Calculated properties

[DFT-PBEsol] MoNa3I6 [Fm-3m, #225], under an applied pressure of 15 GPa: V/N = 26.8 A^3/atom
[MACE-MPA-0 (machine-learned potential)] PdLi2H4 [I4/mmm, #139]: V/N = 9.8 A^3/atom
[MACE-MPA-0+D3(BJ) (machine-learned potential)] ordered MoS1.5Te0.5 [Imm2, #44], +0.75% (010) biaxial strain: V/N = 19.7 A^3/atom
[r2SCAN+D3(BJ)] ReTiS2Te2 [P3m1, #156]: V/N = 22.3 A^3/atom